DFT results

Q: What does HISS give for Ru4GeSi (No. 123)?
A: The computed band gap Eg is 0.00 eV.

Task: estimate the r2SCAN result for barium trisulfide (No. 41) (+2.4% axial strain in the [010] direction).
Answer: lowest Γ-point phonon frequency excluding acoustic modes (imaginary reported as negative) 46.12 cm-1, average high-frequency dielectric constant 4.517 and orientationally averaged refractive index in the long-wavelength limit 2.125